Simulation summary

Task: estimate the transition-state theory on HSE06-D3(BJ)//r2SCAN+rVV10 result for (2,4-dimethylpentadienyl)(ethylcyclopentadienyl)ruthenium adsorbed on a full inhibitor layer of butylphosphonic acid (bound by BuPO3H2 + OH* → PC4H10O3* + H2O; 3.4 per nm²), less one molecule per cell, on amorphous SiO₂ surface bearing 4.1 OH groups per nm² (supercell area of 1.45 nm²) (remark: not checked against measurements; one patch of a glass that a learned potential made; the slab has a lower form; with estimated vibrations).
Answer: Ea(molecular desorption, 250 °C) in the Arrhenius rate law 0.88 eV, decadic logarithm of the molecular desorption rate constant in s⁻¹ at 150 °C 8.4, decadic logarithm of the molecular desorption rate constant in s⁻¹ at 250 °C 10.4 and decadic logarithm of the molecular desorption rate constant in s⁻¹ at 350 °C 11.8